First-principles data

Within r2SCAN+D4, cubic HfOS [P2_13, No. 198] is found to have a shear modulus of 66 GPa and a Young's modulus of 173 GPa. Within r2SCAN meta-GGA, hexagonal Sc2Co12Si7 [P-6, No. 174] is found to have a shear modulus of 89 GPa and a Young's modulus of 231 GPa. Within DFT (PBEsol), Cr3AlC2 MAX phase [P63/mmc] is found to have a shear modulus of 126 GPa and a Young's modulus of 316 GPa. orthorhombic Ca3GaAs3 [Pnma, No. 62] was studied in r2SCAN meta-GGA, where its shear modulus equals 32 GPa and its Young's modulus equals 80 GPa. Within r2SCAN+rVV10, tetragonal CsSn2Br5 [I4/mcm, No. 140] is found to have a shear modulus of 9 GPa and a Young's modulus of 23 GPa. tetragonal PbAc4Se3 [I4/mmm, No. 139] was studied in r2SCAN+rVV10, where its shear modulus equals 32 GPa and its Young's modulus equals 82 GPa. orthorhombic Sr3CaO4 [Cmmm, No. 65] was studied in r2SCAN meta-GGA, where its shear modulus equals 63 GPa and its Young's modulus equals 156 GPa. trigonal Sc35CuSb18P18 [P3m1, No. 156] was studied in r2SCAN meta-GGA, where its shear modulus equals 47 GPa and its Young's modulus equals 118 GPa. monoclinic Au2AsP2 [C2/m, No. 12] was studied in r2SCAN meta-GGA, where its shear modulus equals 34 GPa and its Young's modulus equals 90 GPa. Within r2SCAN+rVV10, YAg3Te3 [R-3] is found to have a shear modulus of 18 GPa and a Young's modulus of 47 GPa. orthorhombic PdSi was studied in r2SCAN meta-GGA, where its shear modulus equals 67 GPa and its Young's modulus equals 178 GPa. Within DFT-LDA, LaCuSn [P63/mmc] is found to have a shear modulus of 45 GPa and a Young's modulus of 115 GPa. rhombohedral Zn3Al2S6 [R3, No. 146] was studied in r2SCAN meta-GGA, where its shear modulus equals 30 GPa and its Young's modulus equals 76 GPa. orthorhombic Ba2Nd2Fe4O11 [Cmmm, No. 65] was studied in r2SCAN+U, where its shear modulus equals 84 GPa and its Young's modulus equals 214 GPa. monoclinic Sc4Se5S [C2/m, No. 12] was studied in r2SCAN meta-GGA, where its shear modulus equals 32 GPa and its Young's modulus equals 79 GPa. Within r2SCAN meta-GGA, monoclinic Nd(OH)2Br [P2_1/m, No. 11] is found to have a shear modulus of 28 GPa and a Young's modulus of 73 GPa. InZr4N3 [P63/mmc] was studied in DFT (PBEsol), where its shear modulus equals 113 GPa and its Young's modulus equals 281 GPa. Within r2SCAN meta-GGA, Mn5Co2 [R-3m] is found to have a shear modulus of 53 GPa and a Young's modulus of 138 GPa. Within r2SCAN meta-GGA, monoclinic BiIn7V8O28 [C2, No. 5] is found to have a shear modulus of 38 GPa and a Young's modulus of 103 GPa. triclinic Fe2(C2H10N2)(SO4)2F2·2H2O [P-1, No. 2] was studied in r2SCAN+rVV10, where its shear modulus equals 19 GPa and its Young's modulus equals 49 GPa. Within r2SCAN meta-GGA, orthorhombic Ag5Au2Al [Pbam, No. 55] is found to have a shear modulus of 28 GPa and a Young's modulus of 78 GPa. Within r2SCAN meta-GGA, hexagonal WRu7 [P-6m2, No. 187] is found to have a shear modulus of 198 GPa and a Young's modulus of 496 GPa. tetragonal MnCo5Ga2 [P4/mmm, No. 123] was studied in r2SCAN meta-GGA, where its shear modulus equals 95 GPa and its Young's modulus equals 243 GPa. monoclinic LiCu2As2 [C2/m, No. 12] was studied in r2SCAN meta-GGA, where its shear modulus equals 29 GPa and its Young's modulus equals 78 GPa.